Computed values

At the PBEsol level, RbTaF3 (space group Pm-3m) (-2.25% biaxial strain in the (001) plane, other dimensions held) shows an average DOS within approximately ±0.2 eV of the Fermi level of 0.995 states/eV per atom, a strain energy Es of 9.940 meV atom⁻¹ and a mean in-plane stress (negative in compression) of -4.934 GPa.
According to HSE06, HfMo₅ (space group P4/mmm, #123) has an average DOS within approximately ±0.2 eV of the Fermi level of 0.416 states/eV per atom, a Voigt–Reuss–Hill shear modulus of 115.1 GPa, a Hill Young's modulus EH of 297.9 GPa, an elastic stiffness constant C11 of 452.5 GPa, an elastic stiffness constant C12 of 142.6 GPa and an elastic stiffness constant C13 of 145.9 GPa.
According to HSE06, Sr₂RuGa (space group R3m, #160) has an average DOS within approximately ±0.2 eV of the Fermi level of 0.828 states/eV per atom.
At the HSE06 level, NiCu2Al3 (space group Cmmm) shows an average DOS within approximately ±0.2 eV of the Fermi level of 0.167 states/eV per atom.